| Compound | Symmetry | System | Functional | Result |
|---|---|---|---|---|
| strontium telluride (SrTe) | - | film, in (110) orientation,, about 9 Å thick | DFT-PBEsol | a 4.673 Å; cell length b 6.609 Å; mean nearest-neighbour (NN) spacing 3.208 Å; thickness d from the bottommost to the topmost atom 7.180 Å |
| ordered GaP<sub>0.25</sub>As<sub>0.5</sub>Sb<sub>0.25</sub> | R3m, #160 | - | DFT-PBEsol | a 4.047 Å; unit cell dimension c 39.67 Å |
| C<sub>3</sub>NbTa<sub>2</sub> | I4/mmm, #139 | - | DFT-PBE | a 3.165 Å; unit cell dimension c 13.47 Å; ρ 12.08 g/cc; mean nearest-neighbour (NN) spacing 2.223 Å; shortest interatomic contact 2.207 Å |
| Nb2CN | Imm2 | - | DFT-PBEsol | a 3.023 Å; cell length b 10.81 Å; unit cell dimension c 5.223 Å; ρ 8.241 g/cc; mean nearest-neighbour (NN) spacing 2.192 Å; shortest interatomic contact 2.186 Å |
| Y2Zn17 | R-3m | Ni substituting for Zn (14-fold site), 5.88% Ni | DFT-r2SCAN | a 8.803 Å; unit cell dimension c 12.95 Å; mean dopant-site bond length (CN = 14) 2.772 Å; relative change in volume per atom -1.424 % |
| AlRu<sub>2</sub>Ta | P4/mmm, #123 | - | DFT-PBEsol | a 3.085 Å; unit cell dimension c 6.037 Å |
| chalcopyrite silver gallium telluride | - | Ag-site Zn, 1 in 8 | DFT-r2SCAN | a 6.350 Å; unit cell dimension c 12.20 Å; mean dopant-site bond length (CN = 4) 2.683 Å; relative change in volume per atom 0.297 % |
| WTeO6 | R-3 | Nb substituting for Te, under +1% of biaxial strain in the (0001) plane (on the ordered crystal's own axes), 1 in 4 | DFT-PBE | a 5.223 Å; unit cell dimension c 13.35 Å; mean dopant-site bond length (CN = 6) 1.966 Å; relative change in volume per atom 1.207 % |